B1WC gives AuCl3 (P21/c, No. 14) (at a pressure of 2 GPa) a calculated E_gap of 2.23 eV.